{"formula": "trigonal V2O5", "sg": "P321", "xc": "r2SCAN+D4", "E_form [eV per atom]": -2.43, "lab value": "V2O5 (orthorhombic, Pmmn): formation enthalpy = -1551 kJ/mol (298 K)"}
{"formula": "tetragonal TcAgO4", "sg": "I41/amd", "xc": "r²SCAN", "E_form [eV per atom]": -1.19}
{"formula": "monoclinic Nb2CuNaS4", "sg": "P21/m", "xc": "r²SCAN", "E_form [eV per atom]": -1.18}
{"formula": "Ca2MgSi2", "sg": "P4/mbm", "xc": "r²SCAN", "E_form [eV per atom]": -0.46}
{"formula": "trigonal MgBaO2", "sg": "P3121", "xc": "r2SCAN+rVV10", "E_form [eV per atom]": -2.88}
{"formula": "trigonal Al23O7", "sg": "P3m1", "xc": "r2SCAN+rVV10", "E_form [eV per atom]": -1.21}
{"formula": "orthorhombic Cu6Y4Rb3O4I13", "sg": "Pmma", "xc": "r²SCAN", "E_form [eV per atom]": -1.62}
{"formula": "langasite-type TaGa3Sr3Si2O14", "xc": "HSE06", "E_form [eV per atom]": -2.78}
{"formula": "La15RuO16Se4S8", "sg": "Pmm2", "xc": "r²SCAN", "E_form [eV per atom]": -2.95}
{"formula": "tetragonal In6Tl5KSe12", "sg": "P4/nbm", "xc": "r2SCAN+rVV10", "E_form [eV per atom]": -0.74}
{"formula": "tetragonal ZnTa5", "sg": "P4/mmm", "xc": "r²SCAN", "E_form [eV per atom]": 0.00}
{"formula": "trigonal Al3CsSi2F18", "sg": "P-3m1", "xc": "r²SCAN", "E_form [eV per atom]": -3.60}
{"formula": "Zr5Cd2B8", "sg": "P-3m1", "xc": "r²SCAN", "E_form [eV per atom]": -0.87}
{"formula": "hexagonal GaRhMg2", "sg": "P63/mmc", "xc": "r2SCAN+rVV10", "E_form [eV per atom]": -0.47}
{"formula": "rhombohedral CdMg2N2", "sg": "R-3m", "xc": "r2SCAN+rVV10", "E_form [eV per atom]": -0.52}
{"formula": "Rb2Mg7Mo12O32", "sg": "P3m1", "xc": "r²SCAN", "E_form [eV per atom]": -2.35}
{"formula": "rhombohedral Ag6BiO11C", "sg": "R3m", "xc": "r2SCAN+rVV10", "E_form [eV per atom]": -0.42}
{"formula": "Fe2Pd5Pt2", "sg": "C2/m", "xc": "r²SCAN", "E_form [eV per atom]": -0.15}
{"formula": "Ga4AlN5", "sg": "I-4m2", "xc": "r2SCAN+rVV10", "E_form [eV per atom]": -0.90}
{"formula": "triclinic WO3", "xc": "r²SCAN", "E_form [eV per atom]": -2.31, "lab value": "formation enthalpy = -2.18 eV/atom (triclinic)"}
{"formula": "rhombohedral SrCa2OHF5", "sg": "R-3m", "xc": "r²SCAN", "E_form [eV per atom]": -3.67}
{"formula": "rhombohedral Ir2RuTi2Ge2", "sg": "R3m", "xc": "r²SCAN", "E_form [eV per atom]": -0.82}
{"formula": "cubic Sn2Na2O3", "sg": "I213", "xc": "r2SCAN+rVV10", "E_form [eV per atom]": -1.56}
{"formula": "WMo2B3", "sg": "Cmcm", "xc": "r²SCAN", "E_form [eV per atom]": -0.47}
{"formula": "orthorhombic Ni2Ti3Si3", "sg": "Cmcm", "xc": "r²SCAN", "E_form [eV per atom]": -0.81}
{"formula": "orthorhombic Zr3BiCa23RbO32", "sg": "Fmm2", "xc": "r2SCAN0", "E_form [eV per atom]": -3.12}
{"formula": "cubic Ni4ZrMg", "sg": "F-43m", "xc": "r²SCAN", "E_form [eV per atom]": -0.38}
{"formula": "orthorhombic IrNiSb3", "sg": "Pnma", "xc": "PBEsol", "E_form [eV per atom]": -0.14}
{"formula": "Mg2CdBeS4", "sg": "Pmn21", "xc": "r2SCAN+rVV10", "E_form [eV per atom]": -1.31}
{"formula": "rhombohedral CaBa2B2N4", "sg": "R-3m", "xc": "r2SCAN+rVV10", "E_form [eV per atom]": -1.33}
{"formula": "D022 Al3Ta", "sg": "I4/mmm", "xc": "r2SCAN+rVV10", "E_form [eV per atom]": -0.36, "lab value": "formation enthalpy = -26.1 kcal/mol (298 K)"}
{"formula": "rhombohedral Nb6Zr13C18O2", "sg": "R-3m", "xc": "r²SCAN", "E_form [eV per atom]": -1.08}